1. gas-phase DEA reaction PdH2 + e⁻ → PdH + H⁻: CCSD(T)//ωB97X-D3(BJ) (remark: not checked against measurements; a species has a lower, rearranged form) thermochemical threshold energy at 0 K 0.36 eV
2. bare amorphous InGaZnO4 substrate, surface O atom (bonded to Ga, Zn and In; 2.6 Å below the adsorbate-free surface's top heavy atom) beside intact adsorbed RuCp2, at a coverage of 0.86/nm²: r2SCAN+rVV10 (remark: one small patch, and a learned potential made the glass; a bond of the surface opens) bond length O-Ga 1.88 Å, bond length O-Zn 2.03 Å, bond length O-In 2.04 Å
3. amorphous SiO2 surface with a free OH density of 1.4 nm⁻², one impact of a neutral 25 eV Ar atom, incident along the normal, on a line that passes 0.34 Å from O 0.6 Å below the top and 1.46 Å from Si 1.2 Å below the top, slab at 0 K, at the moment of the greatest force on the projectile: RPBE on r2SCAN geometries (remark: not checked against measurements; one trajectory, not a mean; a learned potential made the glass) potential energy (relative to the slab at rest and the projectile far away) 9.35 eV
4. Ta_2 on ML 1T-HfS2, unreacted on the surface: PBEsol (remark: the same calculation in r2SCAN+rVV10 missed its lab check; rests on an intact structure that is metastable against reacting with the surface) energy of the heaped or upright form less the flat-lying form 1.64 eV
5. the transition state in the aqueous oxidation of the Ge-H bond of Ge(SiH3)3-H (a cluster model of SiGe) by HO2⁻, 3 further explicit waters, etchant at 1 mol/L, one-step oxidation; at this point: Ge-O forms, H-O forms, Ge-H breaks and O-O breaks: B3LYP-D4/C-PCM Ge-H distance (bond to the leaving group) 1.676 Å, magnitude of the imaginary frequency 746 cm-1, Ge-O distance (forming bond) 2.844 Å, angle between the forming bond and the bond to the leaving group 13 degrees
6. the aqueous equilibrium [BF2(OH)2]⁻ + HF ⇌ [BF3(OH)]⁻ + H2O: ωB97M-V/SMD//B3LYP-D4 with no outer waters (remark: not checked against measurements, and ωB97M-V/SMD's mean absolute error on binding constants is 8.1 log units) log10 of the equilibrium constant at 25 °C 8.7, standard Gibbs energy of reaction at 25 °C -49.5 kJ/mol
7. gaseous SiH(SH)⁺, doublet, cation of: hydrido(sulfanyl)silicon: ωB97X-D3(BJ) Si-H distance (center to ligand) 1.488 Å, Si-S distance 2.026 Å, H-Si-S angle 116 degrees
8. parallel heterobilayer of PtS2 on GaS with AbbA CaB stacking, stacking listed bottom to top, anions in uppercase, layers strained to a common in-plane lattice constant: optB86b-vdW (remark: not checked against measurements) electrostatic potential step (vacuum above minus below) -101.8 mV, interlayer shear mode of rigid layers 17.0 cm-1, interlayer breathing mode of rigid layers 30.0 cm-1